{"formula": "MnHfO2Br2", "sg": "Cmm2", "xc": "r2SCAN+rVV10", "remark": "doubtful: it includes the strain energy of another functional's geometry", "heat of formation [eV atom⁻¹]": -2.52}